Simulation summary

Formula & Case & Method & Remark & Result \\
\hline
the gas-phase dissociative ionization e⁻ + SiMe2(NC4H8) → SiMe(NC4H8) + CH3⁺ + 2 e⁻ & ligand: pyrrolidino & r2SCAN-D4//ωB97X-D3(BJ) & not checked against measurements & minimum energy thermochemically required for the reaction at 0 K 12.25 eV \\
unsupported (100) nanosheet comprising 8 cationic layers of t-ZrO$_{2}$ (P42/nmc) & indexed on a 3.6 × 3.6 × 5.2 Å cell, with 5 H2O taken up on each face per 37 Å² cell & r2SCAN+rVV10 & the same calculation in HSE06 missed its lab check; some molecules are loosely bound and turn easily; sensitive to the arrangement of H; the k-mesh can miss a band edge & ionisation energy from the bulk band edge (mean of both faces) 6.09 eV \\
β-Si$_{3}$N$_{4}$(0001) (F: 6.0 nm⁻², NH: 6.0 nm⁻²) & etch step (*N)2(*NH)SiF + HF(g) + NH3(g) → (*N)2SiF2···*NH2 + NH3(g) (HF adding across the Si-N back bond (to *NH), with NH3 as the proton's relay), 1.50 nm² cell & HSE06-D3(BJ)//r2SCAN+rVV10 & not checked against measurements & ΔE$_{ads}$ of the co-adsorbed reactant pair (negative if favorable) -1.14 eV; overall reaction energy (isolated reactants to isolated products) 0.32 eV; E(adsorbed products) − E(separated reactants) -0.16 eV; desorption energy of the gas-phase product 0.48 eV \\
bare α-Al2O3(0001) & band of the torsion of CH3 bonded to Si (2 modes per cell) at the reacting site after the step SiMe3(NMe2) → SiMe3* + NMe2*, 1.4 nm² cell & rev-vdW-DF2 & not checked against measurements; the product may have lower forms & infrared intensity I$_{⊥}$ (per cell, field perpendicular to the surface plane) 0.4 km/mol \\